Computed values

When SnGeSe2 [Cmc21] (+2.4% biaxial strain in the (100) plane) is calculated with rev-vdW-DF2, the calculated minimum direct band gap is 0.445 eV.